{"compound": "PtSnSe4", "space_group": "P2/m, No. 10", "method": "PBE+D3(BJ)", "a-axis length [Å]": 5.347, "b-axis length [Å]": 3.820, "c-axis length [Å]": 6.583, "D_calc [g/cc]": 7.778, "mean nearest-neighbor separation [Å]": 2.567, "angle β between the conventional lattice vectors a and c [deg]": 90.95}